DFT results

formula  system  method  remark  result
wet-etch step in which H3PO4 and H3O⁺ in water jointly break the Si-O bond of the SiO2 cluster model Si(OSiH3)3-OH  3 further explicit waters, etchant at 1 mol/L, its parts already together, associative path  ωB97M-V/C-PCM//B3LYP-D4  this method missed its lab check; the change with temperature is unreliable  log₁₀(k_TST/s⁻¹) per bond (80 °C, [preassociated etchant] = 1 M) 1.5; log₁₀(k_TST/s⁻¹) per bond (160 °C, [preassociated etchant] = 1 M) 1.7
SiCl4 adsorbed on graphite(0001)  coverage 0.77 per nm², intact  r2SCAN+rVV10  -  Bader net charge on the adsorbed molecule or its fragments 0.00 e; work function change upon adsorption 0.01 eV
gaseous NbOI3  -  PBE0-D3(BJ)  -  dipole moment μ 1.32 D; ε_HOMO -8.02 eV; calculated HOMO–LUMO gap 4.47 eV; E_ZPE 14.1 kJ mol⁻¹; entropy at 298 K and standard pressure 403 J/(mol K); strongest IR band position (harmonic) 1048 cm^-1
isolated neutral He–Ar atom pair  lowest electronic state found, positive if the Ar end is positive  scalar-relativistic r2SCAN  -  μ(R = 1.2 Å) -0.97 D; μ(R = 1.3 Å) -0.76 D; μ(R = 1.4 Å) -0.61 D; μ(R = 1.5 Å) -0.49 D; μ(R = 1.6 Å) -0.40 D; μ(R = 1.8 Å) -0.26 D
NH adsorbed on Ir(111), with a quarter layer of O in fcc hollows (2×2)  coverage 0.98 per nm², intact  rev-vdW-DF2  not checked against measurements  E_slab+ads − E_slab − E_ads,free -4.39 eV
clean (111) surface of aluminum  Cl atom (bonded to Al of the surface) of the adsorbed product of the step MoO2Cl2 → MoO2Cl* + Cl*, coverage 0.91 per nm²  RPBE ΔSCF on r2SCAN+rVV10 geometries  its lab check passed, but had no case like this; not fully relaxed in its magnetic state; the product may have lower forms  Cl 2p3/2 core-level binding energy (CLBE, Fermi-level reference, aligned to one measured peak) 198.21 eV
wurtzite Al0.67Sc0.33N with 8.33% Si on the cation sublattice and 8.33% C on the anion sublattice  stress-free, one quasi-random Al28Sc16Si4C4N44 cell  HSE  -  c-axis longitudinal acoustic velocity with piezoelectric stiffening 8.94 km/s
amorphous 4:1:1 indium-gallium-zinc oxide  Zn atom (neighbours O at 1.92, 1.95, 2.15 and 2.24 Å; H at 1.91 Å; nearest metal In at 2.76 Å; 1.9 Å from the defect) at an O vacancy holding one H (charge +1; as H on metal; the missing O was bonded to 3 In and 1 Zn; nearest metals Zn at 1.9 Å, In at 2.1 Å, In at 2.2 Å, In at 2.4 Å and In at 3.6 Å)  HSE06 on r2SCAN geometries  such values missed their lab check; a learned potential made the glass  nuclear quadrupole coupling constant C_Q of ⁶⁷Zn 33.3 MHz; ηQ 0.63
non-crystalline In-Ga oxide of metal composition In:Ga = 1:2  Ga atom (neighbours O at 1.88, 1.94, 2.11 and 2.12 Å; nearest metal Ga at 2.87 Å; 1.88 Å from the defect) with the most spin in its sphere at an O vacancy (charge +1; the missing O was bonded to 2 In and 1 Ga; nearest metals Ga at 1.9 Å, In at 2.7 Å, Ga at 3.0 Å, Ga at 3.2 Å and In at 3.2 Å)  r²SCAN  a learned potential made the glass; it may ionize in a larger cell; this form is never the stable one in HSE06  local s spin magnetization inside the PAW sphere 0.194 electrons; p-orbital spin population in the atom's PAW sphere 0.116 electrons; d spin density integrated over the atom's PAW sphere -0.003 electrons
an O vacancy near the interface of Al2O3 on Al0.25Ga0.75N(0001)  1.1 Å into the amorphous Al2O3 from interface 2, the N face, (000-1), of Al0.25Ga0.75N against Al2O3, at a site bonded to 3 Al  HISS  one site in one model; a metastable level in HSE06; a nearby site is lower; a lower state of another sort isn't counted; the defect moves or rebonds away from this site; a lower structure may be missing; the same calculation in HSE06 missed its lab check  +2/+1 CTL relative to the Al0.25Ga0.75N VBM 2.30 eV
non-crystalline In-Ga oxide of metal composition In:Ga = 2:1  In atom (neighbours O at 2.16, 2.16, 2.20, 2.23, 2.27 and 2.27 Å; nearest metal In at 3.12 Å; 5.22 Å from the defect) at an O vacancy (charge +1; the missing O was bonded to 4 In; nearest metals In at 2.1 Å, In at 2.1 Å, In at 2.4 Å, In at 2.4 Å and Ga at 3.8 Å)  LAK on r2SCAN geometries  a learned potential made the glass; it may ionize in a larger cell  local s spin magnetization inside the PAW sphere 0.002 electrons; p-orbital spin population in the atom's PAW sphere 0.001 electrons; d spin density integrated over the atom's PAW sphere 0.000 electrons
the aqueous equilibrium C4H8NO4⁺ ⇌ C4H7NO4 + H⁺  ligand, in any protonation state: L-aspartate  ωB97M-V/C-PCM//B3LYP-D4 with no outer waters and a literature proton hydration energy  the same calculation in ωB97M-V/SMD missed its lab check  acid dissociation exponent at 25 °C -1.3